r2SCAN meta-GGA gives a threefold-coordinated Ge atom with one dangling bond and three Ge neighbours, near the interface between GeO₂ and Ge(001) (1.5 Å into the Ge from interface 2, total charge -1, reaction: Ge-H + H in a bond of the channel → bare Ge + H2) (remark: one path at one site in one model; the bonds that change differ from those named; may include a change elsewhere in the stack; an end point may not be fully relaxed; the products have a lower arrangement; not checked against measurements) an energy of the final state relative to the neutral dangling bond alone, H2 in the gas and an electron at the conduction edge of Ge of -0.03 eV.